| crystal | space group | system | functional | remark | surface energy σ [J m⁻²] |
|---|---|---|---|---|---|
| K2Sn2O3 (110) | #199 | - | r²SCAN+rVV10 | - | 0.67 |
| Y2Pt3Cu | P63/mmc | (10-12) surface | r²SCAN | - | 1.49 |
| TmAgTe2 (01-12) | #156 | - | r²SCAN+rVV10 | - | 0.44 |
| Pr3Si2 (110) | #127 | - | r²SCAN | - | 1.06 |
| olivine LiInGeO4 (010) | - | - | r²SCAN | - | 1.02 |
| Sr3Ta4O12F2 (10-14) | #166 | - | r²SCAN | - | 1.23 |
| HoZr3Ir2 (100) | #227 | - | r²SCAN | - | 1.65 |
| Cu2GeTe2S (001) | #9 | - | r²SCAN+rVV10 | - | 0.38 |
| LaFeGe3 (100) | #107 | - | r²SCAN | - | 0.96 |
| Zn2InBi5 (110) | #8 | - | r²SCAN+rVV10 | - | 0.49 |
| Mg3InGaO6 (11-20) | #160 | - | r²SCAN | - | 1.32 |
| La4SnO8 (021) | #12 | - | r²SCAN+U+rVV10 | - | 0.96 |
| La3AgSiS7 (10-10) | #173 | - | r²SCAN+rVV10 | - | 0.79 |
| PrRhIn2 | Cmcm | (010) surface | r²SCAN | - | 0.92 |
| Ti3Si (001) | #86 | - | r²SCAN | - | 2.10 |
| SiAs2Te4 | R-3m | (0001) surface | r²SCAN+rVV10 | - | 0.17 |
| SrBi2 (001) | #11 | - | r²SCAN+rVV10 | - | 0.57 |
| LiBSe2 | I-42d | (101) surface | r²SCAN | - | 0.40 |
| inverse Heusler Mn2CoSi | F-43m | (331) surface | r²SCAN | - | 2.04 |
| Co2NiGe2 (201) | #51 | nonmagnetic calculation | GGA-PBEsol | - | 2.14 |
| Na4BaGe2Si10B2O30 | P-1 | (01-1) surface | r²SCAN | may be polar | 1.25 |
| Fe5Sn | P-3m1 | (0001) surface | r²SCAN | - | 1.62 |
| Ti2MoIr (331) | #225 | - | r²SCAN+rVV10 | - | 3.18 |
| La3Mg2 (103) | #139 | - | r²SCAN+rVV10 | - | 0.98 |
| cubic perovskite CsCaF3 | Pm-3m | (110) surface | r²SCAN | - | 0.62 |
| W2Si | Fddd | (133) surface | r²SCAN | - | 2.72 |
| orthorhombic Ni4B3 (101) | - | nonmagnetic calculation | r²SCAN | - | 2.33 |
| Fe5Pt6Ge (011) | #71 | - | r²SCAN | - | 1.73 |
| Sr7In3N2 | Cmmm | (010) surface | r²SCAN | - | 0.61 |
| CePdAs (11-24) | #194 | - | r²SCAN | - | 1.06 |
| TiPd2Cu (110) | #139 | - | r²SCAN | - | 2.16 |
| Cu8In7GaSe8S8 (10-1) | #5 | - | r²SCAN | - | 0.54 |